Calculated properties

* ScTi4N6 (scandium titanium nitride) (Cmcm), dilute solid solution of vanadium: DFT-r2SCAN solution energy of V relative to its pure element -2.51 eV, heat of solution of vanadium at its solubility limit 0.20 eV, relaxation volume of the V solute -1.7 Å3
* Nb2Mo2C3 (niobium molybdenum carbide) (C2/m), dilute solid solution of vanadium: DFT-r2SCAN solution energy of V relative to its pure element -1.00 eV, heat of solution of vanadium at its solubility limit 0.02 eV, relaxation volume of the V solute -2.2 Å3
* Ti4AgC3 (titanium silver carbide) (P63/mmc), dilute solid solution of vanadium: DFT-r2SCAN solution energy of V relative to its pure element 0.26 eV, heat of solution of vanadium at its solubility limit 0.26 eV, relaxation volume of the V solute -2.9 Å3